First-principles data

a-InGaZnO₄ (low density, 4.75 g/cc), In atom (bonded to 5 O at 2.08 to 2.44 Å), sample 5, generated by quenching, no defect introduced; r2SCAN with semicore states (remark: such values missed their lab check, which had only other elements; a learned potential made the glass); ¹¹⁵In NMR quadrupolar coupling parameter C_Q -361 MHz